DFT results

The yttrium-lanthanum pair (Y_{Hf}–La_{Hf}) in zircon-type hafnium silicate (most favourable atomic arrangement for each defect charge) was studied in HSEsol (remark: the supercell may bias an open shell's anisotropy; not checked against measurements), where its strain derivative of the formation energy in charge state 0 under tensile biaxial strain in the (001) plane equals -439 meV/%, its lowest slope of formation energy vs. tensile strain among defect orientations, uniaxial stress along [100], charge 0 equals -210 meV/% and its rate of change of the formation energy with uniaxial-stress tensile strain along [100], q = 0, highest value over orientations equals -205 meV/%.

Within hybrid DFT (HSE06), a vanadium atom occupying a magnesium lattice site in cubic magnesium oxide (Fm-3m) (most favourable atomic arrangement for each defect charge) (remark: the supercell may bias an open shell's anisotropy; not checked against measurements) is found to have a ∂E^f/∂ε_biax, (001) plane, tensile ε > 0, q = +1, EF = VBM of -4 meV/% and a dE^f/dε under [110] uniaxial tension, charge state +1, EF = EV of -2 meV/%.

Within hybrid DFT (HSE06), the nitrogen-calcium pair (N_{O}–Ca_{Y}) in bixbyite yttrium oxide (most favourable atomic arrangement for each defect charge) (remark: the supercell may bias an open shell's anisotropy; not checked against measurements) is found to have a minimum dE_f/dε over defect orientations for biaxial tensile strain in the (001) plane, q = -1, EF at the VBM of -72 meV/%, a largest (most positive) strain derivative of the formation energy among defect orientations, (001) biaxial tension, charge state -1, Fermi level at the valence band maximum of -46 meV/%, a minimum ∂E_form/∂ε over orientations, uniaxial tension along [110] with lateral relaxation, charge state -1, Fermi level at Ev of -44 meV/% and a formation energy change per unit tensile strain under [110] uniaxial stress, highest value over orientations, q = -1, EF at the valence band maximum of -14 meV/%.

Within DD-r2SCAN, Mg on Si's site next to interstitial Li in α-quartz SiO2 (P3221) (in its lowest form at each charge) (remark: the spin is unsure; the supercell may bias an open shell's anisotropy; not checked against measurements) is found to have a ∂E^f/∂ε_biax, (001) plane, tensile ε > 0, q = +1, EF = VBM of -89 meV/%, a minimum ∂E_form/∂ε over orientations, uniaxial tension along [100] with lateral relaxation, charge state +1, Fermi level at Ev of -60 meV/% and a formation energy change per unit tensile strain under [100] uniaxial stress, highest value over orientations, q = +1, EF at the valence band maximum of 7 meV/%.

Within DD-r2SCAN, the nitrogen-indium pair (N_{O}–In_{Hf}) in monoclinic hafnium oxide (most favourable atomic arrangement for each defect charge) (remark: the supercell may bias an open shell's anisotropy; not checked against measurements) is found to have a ∂E^f/∂ε_biax, (001) plane, tensile ε > 0, q = +1, EF = VBM of -90 meV/% and a dE^f/dε under [100] uniaxial tension, charge state +1, EF = EV of -36 meV/%.

An iridium atom occupying a gallium lattice site (Ir_{Ga}) in beta-gallium oxide (C2/m) (most favourable atomic arrangement for each defect charge) was studied in DFT (r2SCAN) (remark: the supercell may bias an open shell's anisotropy; not checked against measurements), where its ∂E^f/∂ε_biax, (001) plane, tensile ε > 0, q = +2, EF = VBM equals -44 meV/% and its dE^f/dε under [100] uniaxial tension, charge state +2, EF = EV equals 21 meV/%.

The hydrogen-sodium pair (H_{i}–Na_{Ca}) in fluorite calcium fluoride (most favourable atomic arrangement for each defect charge) was studied in DD-r2SCAN (remark: the supercell may bias an open shell's anisotropy; not checked against measurements), where its minimum dE_f/dε over defect orientations for biaxial tensile strain in the (001) plane, q = +1, EF at the VBM equals -140 meV/%, its largest (most positive) strain derivative of the formation energy among defect orientations, (001) biaxial tension, charge state +1, Fermi level at the valence band maximum equals -7 meV/%, its minimum ∂E_form/∂ε over orientations, uniaxial tension along [110] with lateral relaxation, charge state +1, Fermi level at Ev equals -66 meV/% and its formation energy change per unit tensile strain under [110] uniaxial stress, highest value over orientations, q = +1, EF at the valence band maximum equals 1 meV/%.

Within DFT (r2SCAN), C on O's site next to Y on Al's site in α-Al2O3 (R-3c) (in its lowest form at each charge) (remark: the supercell may bias an open shell's anisotropy; not checked against measurements) is found to have a strain derivative of the formation energy in charge state 0 under tensile biaxial strain in the (001) plane of -531 meV/%, a lowest slope of formation energy vs. tensile strain among defect orientations, uniaxial stress along [100], charge 0 of -223 meV/% and a rate of change of the formation energy with uniaxial-stress tensile strain along [100], q = 0, highest value over orientations of -155 meV/%.